Simulation summary

Crystal, Case, Method, Remark, Binding energy (positive if bound) relative to interstitial H 4.4 Å into the amorphous Al2O3 (Fermi level at the CBM of InP) [eV]
"vacancy on an O site with H incorporated, near the interface of Al₂O₃ on InP(001) with In termination", "0.1 Å into the amorphous Al2O3 from interface 1, the upper cation-terminated (001) face of InP against Al2O3", HSE06, one site in one model; includes a wider rearrangement of the stack; not checked against measurements, -0.63